[r2SCAN+rVV10] hydroxylated (-111) surface of monoclinic HfO2 with 2.3 terminal OH/nm² and 2.3 bridging OH/nm², band of the bend of SiH bonded to Hf and two O (mixed with the antisymmetric Hf-O stretch of O bonded to three Hf and Si; wag of H bonded to Hf and Si; one mode per cell) at the reacting site after the step O-H* + SiH3(NSi2H6) → O-SiH3* + disilazane, 1.3 nm² cell (remark: the product may have lower forms; less sure, as it couples to atoms that were held): share of the assigned vibration in the band = 27 %
[HSE06] vacant oxygen site near the boundary between the Al2O3 overlayer and arsenic-terminated In0.5Ga0.5As(001), 1.8 Å into the amorphous Al2O3 from interface 1, the upper As-terminated (001) face of In0.5Ga0.5As against Al2O3, at a site bonded to 4 Al, Fermi level at the VBM of In0.5Ga0.5As, against O2 molecules (remark: one site in one model; the carrier is trapped on other atoms nearby; not checked against measurements): ΔH_f (q = +1) = 6.52 eV